RPBE on rescaled r2SCAN geometries predicts that interstitial O (Oᵢ) in TaB₂ [No. 191] (O absorbed from O₂ gas into its preferred site, coordinated to 2 B) (remark: not checked against measurements; the real crystal is probably full of vacancies, unlike this ideal one) has a solution energy without ZPE correction of 1.89 eV and a solution energy with zero-point vibrational energy (ZPVE) evaluated at the r2SCAN level of 1.97 eV. RPBE on rescaled r2SCAN geometries predicts that interstitial Ar (Arᵢ) in TiAlN₂ [No. 141] (most stable site, Ar takes a site of N and pushes that atom out, Ar next to 3 Al and 5 N and 3 Ti, host N displaced off the lattice sites, Ar taken from Ar gas) (remark: not checked against measurements; the small cell strains the interstitial, raising its energy) has a solution energy without ZPE correction of 13.64 eV and a solution energy with zero-point vibrational energy (ZPVE) evaluated at the r2SCAN level of 13.70 eV. r²SCAN gives Ti on V's site in VN [P-6m2] (remark: not checked against measurements) a defect formation energy of dissolved Ti, chemical potentials fixed by bulk Ti and bulk V of -0.25 eV. r²SCAN predicts that an extra Ga atom in amorphous SiO2 of low density (charge 0, mean over cells' lowest sites) (remark: not checked against measurements; the glass is a bond-switching model) has a solution energy relative to bulk Ga of 2.54 eV and a solution energy relative to a free gallium atom of -0.30 eV. RPBE on r2SCAN geometries gives a K-for-Co substitution (KCo) in CoSi₂ [No. 225] (remark: not checked against measurements) a defect formation energy of dissolved K, chemical potentials fixed by bulk K and bulk Co of 6.68 eV. RPBE on r2SCAN geometries gives a Ge-for-N substitution (GeN) in NbN [No. 187] (remark: not checked against measurements) a heat of solution of germanium (references: bulk Ge, N₂) of 5.74 eV. optB86b-vdW on r2SCAN geometries gives an Os-for-Ta substitution (OsTa) in Ta₂C [No. 164] (element-rich limits at μ_i = μ_i(pure element) or where a vacancy formation energy reaches zero, other compounds neglected) (remark: not checked against measurements) a solution energy of Os under Ta-rich conditions, relative to bulk Os of 1.74 eV and a solution energy of Os under C-rich conditions, relative to bulk Os of 0.75 eV. r²SCAN gives an Ir-for-N substitution (IrN) in ZrN [No. 225] (remark: not checked against measurements) a heat of solution of iridium (references: bulk Ir, N₂) of 6.21 eV. PBEsol on r2SCAN geometries predicts that sp²-bonded amorphous BN with a single Sc interstitial (q = +1, midgap Fermi level, mean over the most stable site in each supercell) (remark: not checked against measurements; the glass is a bond-switching model; the guest binds to a flaw of the glass in some cells; an electronic state is unsure; the glass settled further in some cells) has a solution energy relative to bulk Sc of -3.77 eV and a solution energy relative to a free scandium atom of -8.30 eV. RPBE on rescaled r2SCAN geometries gives interstitial P (Pᵢ) in NbAl₃ [No. 139] (most stable interstitial site, P with 5 Al + 3 Nb neighbours, Al host atoms relaxed away from ideal sites, relative to gas-phase P2) (remark: not checked against measurements) a solution energy without ZPE correction of 3.21 eV and a solution energy with zero-point vibrational energy (ZPVE) evaluated at the r2SCAN level of 3.26 eV. r²SCAN gives a Ca-for-Ta substitution (CaTa) in TaN [No. 189] (most stable of the symmetry-inequivalent sites, chemical-potential limits from the pure elements or the onset of spontaneous vacancies, other compounds neglected) (remark: not checked against measurements; may not be converged with the cell's size) a solution energy of Ca under Ta-rich conditions, relative to bulk Ca of 0.52 eV and a solution energy of Ca under N-rich conditions, relative to bulk Ca of -2.18 eV. PBEsol on r2SCAN geometries gives Bi on O's site in IrO2 [P42/mnm] (remark: not checked against measurements) a heat of solution of bismuth (references: bulk Bi, O₂) of 8.78 eV. RPBE on r2SCAN geometries gives interstitial Fe (Feᵢ) in Ni₂Si [No. 62] (remark: not checked against measurements; it pushes an atom of Ni off its site) a solution energy of Fe relative to bulk Fe of 3.15 eV. PBEsol on rescaled r2SCAN geometries predicts that the bound S–vacancy pair, with the vacancy on the Pt site, in PtAl₂ [No. 225] (S neighboring 8 Al, incl. Pt vacancy formation, μ_S from S₂(g), μ_Pt from pure Pt) (remark: not checked against measurements) has a solution energy without ZPE correction of 0.25 eV and a solution energy with zero-point vibrational energy (ZPVE) evaluated at the r2SCAN level of 0.26 eV. RPBE on r2SCAN geometries predicts that Cr on Al's site in ScAl [Pm-3m] (rich limits set by the pure elements or spontaneous vacancies, ignoring other compounds) (remark: not checked against measurements) has a solution energy of Cr under Sc-rich conditions, relative to bulk Cr of 0.14 eV and a solution energy of Cr under Al-rich conditions, relative to bulk Cr of 1.00 eV. r²SCAN predicts that substitutional K (KOs) in Os [No. 194] (remark: not checked against measurements) has a solution energy of K relative to bulk K of 8.00 eV. optB86b-vdW on r2SCAN geometries predicts that interstitial Ge (Geᵢ) in Ti₂AlN [No. 194] (remark: not checked against measurements) has a solution energy of Ge relative to bulk Ge of 1.71 eV. PBEsol on rescaled r2SCAN geometries predicts that B trapped at a vacancy of C in V2AlC [P63/mmc] (B next to 6 V, including the vacancy's formation, B taken from B2H6 with release of H2, removed C referred to the pure element) (remark: not checked against measurements) has a solution energy without ZPE correction of 0.87 eV and a solution energy with zero-point vibrational energy (ZPVE) evaluated at the r2SCAN level of 0.56 eV. r²SCAN gives a Si-for-Ti substitution (SiTi) in TiTaN₂ [No. 141] (chemically ordered alloy) (remark: not checked against measurements) a defect formation energy of dissolved Si, chemical potentials fixed by bulk Si and bulk Ti of 3.62 eV. optB86b-vdW on r2SCAN geometries predicts that a Mn-for-Ti substitution (MnTi) in Ti₃SiC₂ [No. 194] (most favorable crystallographically distinct site) (remark: not checked against measurements) has a defect formation energy of dissolved Mn, chemical potentials fixed by bulk Mn and bulk Ti of 1.85 eV. r2SCAN+rVV10 on r2SCAN geometries predicts that an interstitial Pd atom in amorphous hydrogenated silicon nitride, a-SiN:H, containing 20 at.% H (defect charge 0, energetically preferred site of each cell, arithmetic mean over cells) (remark: not checked against measurements; the glass is a bond-switching model; the guest binds to a flaw of the glass in some cells) has a solution energy relative to bulk Pd of 1.03 eV and a solution energy relative to a free palladium atom of -3.41 eV. PBEsol on rescaled r2SCAN geometries gives the He–vacancy complex in Pt [No. 225] (12-fold Pt-coordinated He, vacancy E_f included, He chemical potential set by He gas) (remark: not checked against measurements; run without spin, though r2SCAN would give the crystal moments) a solution energy without ZPE correction of 2.05 eV and a solution energy with zero-point vibrational energy (ZPVE) evaluated at the r2SCAN level of 2.14 eV. RPBE on r2SCAN geometries predicts that a Be-for-Ni substitution (BeNi) in NiSi₂ [No. 225] (remark: not checked against measurements) has a defect formation energy of dissolved Be, chemical potentials fixed by bulk Be and bulk Ni of 1.94 eV. r2SCAN+rVV10 on r2SCAN geometries predicts that an additional iridium atom in the amorphous Y₂O₃ matrix (q = -1, midgap Fermi level, mean over the most stable site in each supercell) (remark: not checked against measurements; a learned potential made the glass) has a solution energy relative to bulk Ir of 3.01 eV and a solution energy relative to a free iridium atom of -4.57 eV.